DFT results

We ran r2SCAN meta-GGA on nitrogen vacancy near the interface of (1-100)-oriented GaN with SiO2 (0.6 Å from interface 2 on the GaN side, at a site with 3 Ga and 1 Si nearest neighbours) (remark: one site in one model; a metastable level in HSE06; the defect moves or rebonds away from this site; includes a wider rearrangement of the stack; not converged with the cell's size; the same calculation in HSE06 missed its lab check) and found that its transition level above valence band of GaN (+3/+2) is 0.95 eV and its transition level above valence band of GaN (+2/+1) is 0.49 eV. When a Ga vacancy near the interface of Al2O3 on GaN(0001) (4.2 Å into the GaN from interface 2, the N face, (000-1), of GaN against Al2O3, at a site bonded to 4 N) is calculated with HISS (remark: one site in one model; the defect moves or rebonds away from this site; includes a wider rearrangement of the stack; not converged with the cell's size; an unsure charge correction; the same calculation in HSE06 missed its lab check), the transition level above valence band of GaN (+4/+3) is 0.47 eV.